Simulation summary

Within r²SCAN, Ni₇Al₃ (space group C2/m, No. 12) is found to have a plasma frequency of 2.72 eV, a rms Fermi velocity of 2.45 ×10⁵ m/s, a resistivity times mean free path of 18.8 ×10⁻¹⁶ Ω m², a lowest plasma frequency of 2.37 eV, a highest plasma frequency of 3.16 eV and a resistivity times mean free path along best axis of 15.7 ×10⁻¹⁶ Ω m². VRhH (space group P4/mmm, No. 123) was studied in r²SCAN, where its plasma frequency equals 5.48 eV, its rms Fermi velocity equals 5.22 ×10⁵ m/s, its resistivity times mean free path equals 9.10 ×10⁻¹⁶ Ω m², its lowest plasma frequency equals 5.10 eV, its highest plasma frequency equals 6.17 eV and its resistivity times mean free path along best axis equals 8.22 ×10⁻¹⁶ Ω m². Within r²SCAN, perovskite-type Sc₃InB is found to have a plasma frequency of 2.81 eV, a rms Fermi velocity of 2.70 ×10⁵ m/s and a resistivity times mean free path of 18.7 ×10⁻¹⁶ Ω m². La₂IrGa₁₂ (space group P4/nbm, No. 125) was studied in r²SCAN, where its plasma frequency equals 3.28 eV, its rms Fermi velocity equals 6.34 ×10⁵ m/s, its resistivity times mean free path equals 31.1 ×10⁻¹⁶ Ω m², its lowest plasma frequency equals 2.10 eV, its highest plasma frequency equals 3.74 eV and its resistivity times mean free path along best axis equals 24.5 ×10⁻¹⁶ Ω m². Within r²SCAN+rVV10, NiPdNbTe3 (space group P21/m) is found to have a plasma frequency of 2.09 eV, a rms Fermi velocity of 2.97 ×10⁵ m/s, a resistivity times mean free path of 36.5 ×10⁻¹⁶ Ω m², a lowest plasma frequency of 0.96 eV, a highest plasma frequency of 3.04 eV and a resistivity times mean free path along best axis of 18.0 ×10⁻¹⁶ Ω m². Within r²SCAN, Hf₄TaFe₅ (space group P4/mmm, No. 123) is found to have a plasma frequency of 3.28 eV, a rms Fermi velocity of 3.89 ×10⁵ m/s, a resistivity times mean free path of 19.1 ×10⁻¹⁶ Ω m², a lowest plasma frequency of 3.25 eV, a highest plasma frequency of 3.34 eV and a resistivity times mean free path along best axis of 18.5 ×10⁻¹⁶ Ω m². Within r²SCAN, MoSb₂S (space group C2/m, No. 12) is found to have a plasma frequency of 2.27 eV, a rms Fermi velocity of 5.78 ×10⁵ m/s, a resistivity times mean free path of 68.6 ×10⁻¹⁶ Ω m², a lowest plasma frequency of 0.37 eV, a highest plasma frequency of 3.71 eV and a resistivity times mean free path along best axis of 28.9 ×10⁻¹⁶ Ω m². Within r²SCAN, Ba2Au3Al4Sn (space group P-4m2) is found to have a plasma frequency of 4.13 eV, a rms Fermi velocity of 5.75 ×10⁵ m/s, a resistivity times mean free path of 17.4 ×10⁻¹⁶ Ω m², a lowest plasma frequency of 2.79 eV, a highest plasma frequency of 4.66 eV and a resistivity times mean free path along best axis of 13.6 ×10⁻¹⁶ Ω m². Within r²SCAN, ZrB (space group Pnma, No. 62) is found to have a plasma frequency of 4.40 eV, a rms Fermi velocity of 4.14 ×10⁵ m/s, a resistivity times mean free path of 11.4 ×10⁻¹⁶ Ω m², a lowest plasma frequency of 3.41 eV, a highest plasma frequency of 5.67 eV and a resistivity times mean free path along best axis of 7.31 ×10⁻¹⁶ Ω m². Within r²SCAN, Nb5Cu4Si4 (space group I4/m) is found to have a plasma frequency of 2.49 eV, a rms Fermi velocity of 3.53 ×10⁵ m/s, a resistivity times mean free path of 28.8 ×10⁻¹⁶ Ω m², a lowest plasma frequency of 2.35 eV, a highest plasma frequency of 2.76 eV and a resistivity times mean free path along best axis of 24.1 ×10⁻¹⁶ Ω m². NaPbBi (space group Cmc2₁, No. 36) was studied in r²SCAN+rVV10, where its plasma frequency equals 3.02 eV, its rms Fermi velocity equals 7.51 ×10⁵ m/s, its resistivity times mean free path equals 41.3 ×10⁻¹⁶ Ω m², its lowest plasma frequency equals 1.96 eV, its highest plasma frequency equals 3.75 eV and its resistivity times mean free path along best axis equals 27.9 ×10⁻¹⁶ Ω m². Ba2Sr2Ca (space group Immm) was studied in r²SCAN, where its plasma frequency equals 1.28 eV, its rms Fermi velocity equals 3.03 ×10⁵ m/s, its resistivity times mean free path equals 99.0 ×10⁻¹⁶ Ω m², its lowest plasma frequency equals 1.03 eV, its highest plasma frequency equals 1.44 eV and its resistivity times mean free path along best axis equals 80.5 ×10⁻¹⁶ Ω m². Within r²SCAN, Ni2RhGa3 (space group P4/mmm) is found to have a plasma frequency of 5.55 eV, a rms Fermi velocity of 6.64 ×10⁵ m/s, a resistivity times mean free path of 11.0 ×10⁻¹⁶ Ω m², a lowest plasma frequency of 5.01 eV, a highest plasma frequency of 5.81 eV and a resistivity times mean free path along best axis of 10.2 ×10⁻¹⁶ Ω m². Hf₂Cr₃Fe (space group C2/m, No. 12) was studied in r²SCAN, where its plasma frequency equals 3.15 eV, its rms Fermi velocity equals 3.21 ×10⁵ m/s, its resistivity times mean free path equals 17.1 ×10⁻¹⁶ Ω m², its lowest plasma frequency equals 2.99 eV, its highest plasma frequency equals 3.45 eV and its resistivity times mean free path along best axis equals 15.0 ×10⁻¹⁶ Ω m². Zr₉Mo₄Ru (space group P6₃/mmc, No. 194) was studied in r²SCAN, where its plasma frequency equals 2.27 eV, its rms Fermi velocity equals 2.32 ×10⁵ m/s, its resistivity times mean free path equals 24.6 ×10⁻¹⁶ Ω m², its lowest plasma frequency equals 2.19 eV, its highest plasma frequency equals 2.43 eV and its resistivity times mean free path along best axis equals 22.2 ×10⁻¹⁶ Ω m². Lu₃Mn₃Ga₂Si (space group P6̄2m, No. 189) was studied in r²SCAN, where its plasma frequency equals 1.96 eV, its rms Fermi velocity equals 2.58 ×10⁵ m/s, its resistivity times mean free path equals 35.6 ×10⁻¹⁶ Ω m², its lowest plasma frequency equals 0.94 eV, its highest plasma frequency equals 3.12 eV and its resistivity times mean free path along best axis equals 14.4 ×10⁻¹⁶ Ω m². Ni₂CoSi (space group P2₁/m, No. 11) was studied in r²SCAN, where its plasma frequency equals 4.64 eV, its rms Fermi velocity equals 3.38 ×10⁵ m/s, its resistivity times mean free path equals 9.94 ×10⁻¹⁶ Ω m², its lowest plasma frequency equals 4.21 eV, its highest plasma frequency equals 5.34 eV and its resistivity times mean free path along best axis equals 7.91 ×10⁻¹⁶ Ω m². Within r²SCAN, MoPd₄Pt₃ (space group Pmmn, No. 59) is found to have a plasma frequency of 3.27 eV, a rms Fermi velocity of 2.69 ×10⁵ m/s, a resistivity times mean free path of 13.5 ×10⁻¹⁶ Ω m², a lowest plasma frequency of 2.97 eV, a highest plasma frequency of 3.50 eV and a resistivity times mean free path along best axis of 11.5 ×10⁻¹⁶ Ω m². Sr₃Mg₃Ga₈ (space group Immm, No. 71) was studied in r²SCAN, where its plasma frequency equals 3.80 eV, its rms Fermi velocity equals 6.80 ×10⁵ m/s, its resistivity times mean free path equals 24.6 ×10⁻¹⁶ Ω m², its lowest plasma frequency equals 2.87 eV, its highest plasma frequency equals 4.48 eV and its resistivity times mean free path along best axis equals 19.6 ×10⁻¹⁶ Ω m². Within r²SCAN, HfAlB₄ (space group P6/mmm, No. 191) is found to have a plasma frequency of 5.78 eV, a rms Fermi velocity of 7.40 ×10⁵ m/s, a resistivity times mean free path of 12.3 ×10⁻¹⁶ Ω m², a lowest plasma frequency of 5.72 eV, a highest plasma frequency of 5.89 eV and a resistivity times mean free path along best axis of 12.0 ×10⁻¹⁶ Ω m². Within r²SCAN, Sc2MnPdC (space group P4/mmm) is found to have a plasma frequency of 3.65 eV, a rms Fermi velocity of 4.33 ×10⁵ m/s, a resistivity times mean free path of 17.3 ×10⁻¹⁶ Ω m², a lowest plasma frequency of 3.23 eV, a highest plasma frequency of 4.37 eV and a resistivity times mean free path along best axis of 13.4 ×10⁻¹⁶ Ω m². Ta₄RhC₂ (space group Cmcm, No. 63) was studied in r²SCAN, where its plasma frequency equals 3.43 eV, its rms Fermi velocity equals 3.71 ×10⁵ m/s, its resistivity times mean free path equals 16.7 ×10⁻¹⁶ Ω m², its lowest plasma frequency equals 2.71 eV, its highest plasma frequency equals 4.39 eV and its resistivity times mean free path along best axis equals 10.7 ×10⁻¹⁶ Ω m². Within r²SCAN, La2FeIrSi4 (space group Amm2) is found to have a plasma frequency of 1.97 eV, a rms Fermi velocity of 2.52 ×10⁵ m/s, a resistivity times mean free path of 35.8 ×10⁻¹⁶ Ω m², a lowest plasma frequency of 1.39 eV, a highest plasma frequency of 2.22 eV and a resistivity times mean free path along best axis of 28.0 ×10⁻¹⁶ Ω m². Within r²SCAN, Ti₂TaNb₂B₆ (space group Cmmm, No. 65) is found to have a plasma frequency of 3.61 eV, a rms Fermi velocity of 5.20 ×10⁵ m/s, a resistivity times mean free path of 20.5 ×10⁻¹⁶ Ω m², a lowest plasma frequency of 2.97 eV, a highest plasma frequency of 4.40 eV and a resistivity times mean free path along best axis of 14.4 ×10⁻¹⁶ Ω m².